Calculated properties

AgIn3Sb2Te2 (space group P-4m2) by HSEsol => magnetic moment 0.00 μ_B/atom
orthorhombic GaS (space group Pnnm) by TASK => calculated band-gap energy 2.53 eV [observed: GaS (β): band gap 2.5 eV (indirect)]